Simulation summary

## 2×1-reconstructed clean Si(001), reaction SiHCl3(g) → SiCl3* + H* (dissociative adsorption) at neighbouring atoms of two dimers in one row (bare Ge and bare Ge), 2.36 nm² cell
r2SCAN+rVV10 results
remark: a state with two lone dangling bonds may have a lower, spin-polarized form
zero-point correction to the reaction energy (from the separated reactants to the product): 0.00 eV

## bare amorphous InGaZnO4, etch step (*F)2(*O)2(*OH)GaF → the surface without it + GaF3(g) (GaF3 leaving; once the site has reacted with 3 HF), 1.16 nm² cell
r2SCAN+rVV10 results
remark: one patch of a glass that a learned potential made; other bonds change too
zero-point correction to the reaction energy (to the separated products): -0.03 eV

## 2×1-reconstructed clean Si(001), reaction H2Se(g) → SeH* + H* (dissociative adsorption) at neighbouring atoms of two dimers in one row (bare Si and bare Si), 2.36 nm² cell
r2SCAN+rVV10 results
remark: a state with two lone dangling bonds may have a lower, spin-polarized form
zero-point correction to the reaction energy (from the separated reactants to the product): 0.08 eV

## bare Ti(0001), etch step CCl4(g) → CCl (on 4 Ti) + 3 Cl (each on 3 Ti) (CCl4 breaking its C-Cl bond), 1.19 nm² cell
r2SCAN+rVV10 results
remark: r2SCAN+rVV10's magnetism here may be an artefact
zero-point correction to the reaction energy (from the separated reactants to the product): -0.02 eV